AlAg2Ti [No. 225] | DFT-HSE06 | computed band gap: 0.00 eV
HfNi3Zn2 [P-3m1], (10-10) surface, 10.8 Å film | PET-OMat-S (machine-learned potential) | surface energy σ: 1.78 J m⁻²
SiTe2 [P21/c] | r2SCAN+rVV10 | volume per atom: 33.7 Å3/atom
Pt2Se3Te, freestanding sheet | DFT (LDA) | electron affinity χ: 5.02 eV
Ti6Ge2Si [No. 157], neutral silicon vacancy defect, 54-atom cell, from the pure elements | DFT-PBEsol | formation enthalpy: 2.95 eV
Li2Na2Cs4Te3Se [No. 42] | DFT-PBEsol | mean Se–neighbor distance (4 nearest neighbors): 2.844 Å
Al2Hg3ZnBa2Ge2 [No. 5] | DFT-PBEsol | N(E) within ~0.4 eV of EF: 0.333 states/eV per atom | BaZn2AlGe–BaHg2AlGe mixing energy (Imm2 endmembers as reference): -15.44 meV per atom
MgMn4O8 [C2] | DFT-HSE06 | computed widest DOS gap near the Fermi level EF: 2.693 eV | computed E_gap (HOMO-LUMO): 2.693 eV | max. atomic spin moment ms: 3.438 μ_B
AgPt9Mg2 [No. 123], zinc substituting for magnesium, 1 in 4 | DFT-r2SCAN | cell parameter a: 3.949 Å | cell length c: 11.75 Å | ⟨dNN⟩ (dopant site, 12-fold coordination): 2.760 Å | ΔV/V (per-atom volumes): -0.447 %
Al2V6C [No. 71] | BLYP | N(E) within ~0.4 eV of EF: 0.796 states/eV per atom
Hf3Lu4O12 [No. 2] | r2SCAN+D3(BJ)-ATM | E_form: -3.89 eV per atom
MgSeO4 [No. 82], (100) face, 8.1 Å film | DFT-PBEsol | nearest-neighbor distance averaged over all atoms: 1.707 Å | separation of the film's two opposite outermost atomic planes: 6.682 Å | separation of the closest pair of atoms: 1.601 Å